* orthorhombic tridymite (SiO2) [C2221], at 3 GPa: DFT-HSE06 calculated band-gap energy 7.69 eV; vs observed: SiO2 (amorphous, fused silica) at ambient pressure: band gap = 9.0 eV (298 K)
* CdGePAs [I2<sub>1</sub>2<sub>1</sub>2<sub>1</sub>, #24]: LC-ωPBE calculated band-gap energy 5.50 eV